First-principles data

hybrid DFT (HSE06) run on Na2AgI2Cl (Immm) (remark: doubtful: it includes the strain energy of another functional's geometry) finished: enthalpy of mixing ΔH_mix from the Immm end members Na2AgCl3 and Na2AgI3 = -0.059 meV/atom